{"formula": "Al(N(CH3)2)I2 adsorbed on Al-terminated γ-TiAl(110)", "xc": "rev-vdW-DF2", "remark": "some starts fell apart, so it may be short-lived", "maximum Al-I bond length within the adsorbate [angstrom]": 2.79}
{"formula": "O-covered Mo(110) (0.50 ML, threefold sites, 2×1)", "case": "surface Mo atom (bonded to 2 O and 10 Mo, and to N of the adsorbate; 0.9 Å below the adsorbate-free surface's top heavy atom) beside intact adsorbed NMe3, surface coverage 0.89 nm⁻²", "xc": "r²SCAN+rVV10", "smallest bond length d(Mo–O) [angstrom]": 2.06, "longest Mo–O bond length [angstrom]": 2.07, "smallest bond length d(Mo–Mo) [angstrom]": 2.57, "longest Mo–Mo bond length [angstrom]": 3.31, "Mo–N bond length to the adsorbate [angstrom]": 2.64}
{"formula": "a free-standing (111) film of 5 cation layers cut from polar orthorhombic (Pca21) HfO2", "case": "polar axis c, at +3% biaxial strain, bare", "xc": "PBEsol on r²SCAN+rVV10 geometries", "remark": "not checked against measurements; includes the effect of the field from its faces' net charge", "(E_slab − N·E_bulk)/(2A), with E_bulk at the same strain as the slab [J/m2]": 1.444, "formation energy from unstrained monoclinic (P21/c) bulk [meV per cation]": 552.5}
{"formula": "zirconium nitride ZrN", "sg": "#225", "case": "dissolved W, chemical-potential range limited by precipitation of the pure elements or by vacancies forming spontaneously, without other compounds as competing phases", "xc": "optB86b-vdW on r²SCAN geometries", "remark": "not checked against measurements", "equilibrium activation energy for diffusion by the interstitial mechanism, relative to its most stable site (Zr-rich limit) [eV]": 8.73, "equilibrium activation energy for diffusion by the interstitial mechanism, relative to its most stable site (N-rich limit) [eV]": 11.55}
{"formula": "fluorinated monoclinic ZrO2(-111), with 18.0 F per nm²", "case": "reaction Zr* + 4 F* + THF(g) → Zr vacancy + ZrF4(THF)(g) at a top Zr atom (originally bonded to already come out onto the surface, 6.4 Å from its site, and has 6 F), in a rebuilt form of the surface, 1.33 nm² cell", "xc": "r²SCAN+rVV10", "remark": "not checked against measurements; the surface has many rebuilt forms, and lower ones may exist; the surface is metastable, as it has a lower form", "energy of the overall reaction per atom removed [eV]": 1.48}
{"formula": "gas-phase reaction TaMe3 → TaMe2 + Me", "xc": "a collision-limit estimate on ωB97M-V//PBE0-D3(BJ)", "remark": "not checked against measurements; spin-contaminated; a ground state's spin is unsure", "upper bound on log10(k∞/s⁻¹) at 200 °C": -16.8, "upper bound on log10(k∞/s⁻¹) at 300 °C": -10.9, "upper bound on log10(k∞/s⁻¹) at 400 °C": -6.7}
{"formula": "amorphous In-Ga-Zn-O (In:Ga:Zn = 4:1:1)", "case": "In atom (bonded to 6 O at 2.07 to 2.31 Å), melt-quench model no. 1, without defects", "xc": "DFT-r2SCAN", "remark": "such values missed their lab check, which had only other elements; a learned potential made the glass", "¹¹⁵In quadrupolar coupling constant C_Q [MHz]": -202, "asymmetry parameter of the nuclear quadrupole interaction": 0.74}
{"formula": "reaction VOBr₂(g) + e⁻ → VOBr⁻(g) + Br(g)", "xc": "r²SCAN-D4//ωB97X-D3(BJ)", "remark": "not checked against measurements", "0 K thermochemical limit for the reaction [eV]": 1.88}
{"formula": "(0001) face of bare ruthenium", "case": "ordered monolayer of the alcohol C8H18O (R-OH → RO* + ½ H2, R = octyl), coverage 4.54 molecules nm⁻², 2 per surface cell", "xc": "optB88-vdW on rev-vdW-DF2 geometries", "remark": "this kind of calculation missed its lab check; such changes were mostly too negative; noisy by about 0.05 eV", "change in work function after coating (Δφ) [eV]": -1.66}
{"formula": "zinc indium gallium oxide ZnInGaO₄", "sg": "#160", "case": "germanium atom occupying a zinc lattice site (Ge(Zn)), ordered host, 1×10²⁰ defects per cm³ in charge state +2, excluding free-carrier scattering", "xc": "PBEsol (partly with r²SCAN force constants) + T-matrix and Boltzmann transport", "remark": "the same calculation in r2SCAN missed its lab check on dopants that give free carriers; the defect's scattering is probably a little low; the real, disordered material conducts heat much less well", "⟨τph-def⁻¹⟩ at 0.5 THz (IFC perturbation only) [ns⁻¹]": 0.030, "⟨τph-def⁻¹⟩ at 1 THz (IFC perturbation only) [ns⁻¹]": 0.52, "⟨τph-def⁻¹⟩ at 1.5 THz (IFC perturbation only) [ns⁻¹]": 3.4, "⟨τph-def⁻¹⟩ at 2 THz (IFC perturbation only) [ns⁻¹]": 27, "⟨τph-def⁻¹⟩ at 3 THz (IFC perturbation only) [ns⁻¹]": 32, "⟨τph-def⁻¹⟩ at 4 THz (IFC perturbation only) [ns⁻¹]": 59}
{"formula": "amorphous SiO₂ with 4.1 OH/nm²", "case": "reaction O-H* + Mo(PhEt)2 → O-Mo(PhEt)(PhEt·H)* (Mo(PhEt)2 = bis(ethylbenzene)molybdenum) at a full inhibitor layer of acetic acid (bound by AcOH + OH* → C2H3O2* + H2O; 3.4 per nm²), cell footprint 1.45 nm², gas pressure set to 10 Pa", "xc": "transition-state theory on optB88-vdW//r²SCAN+rVV10", "remark": "not checked against measurements; a spectator ligand has slipped on or left its metal; one patch of a glass that a learned potential made; the slab has a lower form; with estimated vibrations", "log10 of the rate constant from the adsorbed state in s⁻¹ at 250 °C": -5.1}
{"formula": "solid Fe(C5H4SiMe3)2 (C5H4SiMe3 has SMILES C[Si](C)(C)c1cc[cH-]c1)", "case": "2 formula units per primitive cell of the P21/c molecular crystal", "xc": "rev-vdW-DF2", "calculated density [g/cm³]": 1.345, "unique-axis length [angstrom]": 7.980}
{"formula": "a-GaZnO (Ga:Zn = 1:5)", "case": "Zn atom (bonded to 4 O; 3.53 Å from the defect) at an O vacancy holding one H (charge +1; as H on metal; the missing O was bonded to 4 Zn; nearest metals Zn at 1.8 Å, Zn at 1.9 Å, Zn at 1.9 Å, Zn at 2.7 Å and Ga at 3.8 Å)", "xc": "HSE06 on r²SCAN geometries", "remark": "such values missed their lab check; a learned potential made the glass", "⁶⁷Zn quadrupole coupling constant (C_Q) [MHz]": -16.7}
{"formula": "the gas-phase ion-pair formation e⁻ + GeMe(NH2)2 → GeMe(NH2)⁺ + NH2⁻ + e⁻", "xc": "B2GP-PLYP-D3(BJ)//ωB97X-D3(BJ)", "remark": "not checked against measurements", "0 K thermochemical limit for the reaction [eV]": 9.35}
{"formula": "niobium sulfide NbS", "sg": "#187", "xc": "RPBE", "remark": "not checked against measurements", "Sharvin conductance per unit area through the (0001) plane [×10¹⁵ S/m²]": 1.08, "Sharvin conductance per unit area through the (101̄0) plane [×10¹⁵ S/m²]": 0.821, "Sharvin conductance per unit area through the (112̄0) plane [×10¹⁵ S/m²]": 0.825, "Sharvin conductance per unit area through the (101̄1) plane [×10¹⁵ S/m²]": 0.949, "mean ballistic G/A, averaged over all planes [×10¹⁵ S/m²]": 0.919}
{"formula": "amorphous Al₂O₃ with 7.2 OH/nm²", "case": "reaction AlMe3 → AlMe2* + Me* (AlMe3 = trimethylaluminium), cell footprint 1.11 nm², gas pressure set to 10 Pa", "xc": "transition-state theory on ωB97M-V//r²SCAN+rVV10", "remark": "r2SCAN+rVV10 missed its lab check on sticking probabilities; includes a surface proton's move; one patch of a glass that a learned potential made; other bonds change too; the slab has a lower form; with estimated vibrations", "log10 of the rate constant from the adsorbed state in s⁻¹ at 250 °C": 6.2}